DFT results

LAK on r2SCAN geometries predicts that an O atom (bonded to 3 In and 1 Zn; to 3 In without the defect; 2.49 Å from the defect) at an O vacancy holding one H (charge -1; as H on metal; the missing O was bonded to 3 In; nearest metals Ga at 1.6 Å, In at 2.1 Å, In at 2.1 Å, In at 2.2 Å and In at 3.9 Å) in a-In–Ga–Zn–O with cation ratio In:Ga:Zn = 10:1:1 (remark: such values missed their lab check; a learned potential made the glass; it may ionize in a larger cell; metals trap two of the electrons, and in HSE06 such forms are almost never as stable as charge +1; the sign means little, as η is near 1) has an electric quadrupole coupling constant C_Q of the O-17 nucleus of 2.04 MHz.

GGA-PBEsol predicts that polar o-phase Hf₀.₅Zr₀.₅O₂ (Pca2_1) doped with Ca on 3.12% of cation sites, with 1.56% of the O sites vacant for charge compensation and a further 1.56% vacant uncompensated (stress-free, one quasi-random Zr16Hf15CaO62 cell, uniform polarization reversal with oxygen crossing the cation planes, through Pbcm) (remark: not checked against measurements) has a ferroelectric switching energy barrier of 149.2 meV per formula unit, a ΔE between final and initial polarization states, E_final − E_initial, with dopants kept on their original sites of 8.2 meV per formula unit and a spontaneous polarisation along c, taken as half the switched charge of 66.3 μC cm⁻².

RPBE gives off-center H_Al in Al3 Nb1 (I4/mmm, tetragonal) (the 2b Al site, D022 structure) (remark: not checked against measurements) a relative formation energy of H (most stable site = 0) under extreme Al-rich conditions, at which a native defect forms at no energy cost of 1.75 eV, a relative formation energy of H (most stable site = 0) under extreme Nb-rich conditions, at which a native defect forms at no energy cost of 0.50 eV and a formation energy above that of the most favorable H site, for chemical potentials at the middle of their allowed range of 0.98 eV.

r²SCAN gives V_O–F complex near the a-Al₂O₃/a-SiO₂ interface (0.6 Å into the amorphous Al2O3 from interface 1) (remark: one site in one model; a lower structure may be missing; includes a wider rearrangement of the stack; an unsure charge correction; not checked against measurements) an energy required to remove the F atom to a free atom, with the Fermi level at the VBM of amorphous Al₂O₃ of 5.00 eV.